CaMg2CdTe3Se (No. 63) by PBEsol -> cell volume per atom 26 Å³ per atom
Cd2HfZrN4 (No. 74), Imma atomic arrangement with 46% mixed pairs by LDA (remark: doubtful: it includes the strain energy of another functional's geometry) -> total energy with respect to the P2/m-ordered phase 4.867 meV atom⁻¹
MgTiAu4 (No. 65) by LDA -> formation energy per atom -0.5 eV per atom
scheelite-type SrMoO4 (I41/a), at 16 GPa by PBEsol (remark: doubtful) -> electron effective mass m* 2.91 m0
Ga4AlAs3Sb2 (No. 44), biaxial ε∥ = -0.75%, (100) plane by SevenNet-0+D3(BJ) (machine-learned potential) -> cell volume per atom 25 Å³ per atom
Sr2CuF6 (Cmce) by HSE06 -> calculated bandgap 5.5 eV
PbZnSSe (No. 186) by PBEsol -> calculated lowest direct band-gap energy E_dir 0.814 eV
MgScIr4 (F-43m), on the lattice of MgYIr4 by r2SCAN -> Hill-averaged Poisson ratio 0.380, longitudinal acoustic velocity (polycrystalline average) 4.319 km/s, speed of sound (shear waves, polycrystal) 1.902 km/s, Debye temperature from elastic constants 247.7 K